- ordered Mg0.25Cd0.25Zn0.5O [Pm]: PBEsol bulk modulus 126 GPa
- HfTa2C3 [I4/mmm]: PET-OMAD-S (machine-learned potential) bulk modulus 281 GPa
- TiNbRu2 [P4/mmm]: PET-OMat-S (machine-learned potential) bulk modulus 217 GPa
- ordered NiP0.5As0.5 [P-6m2]: PBEsol bulk modulus 170 GPa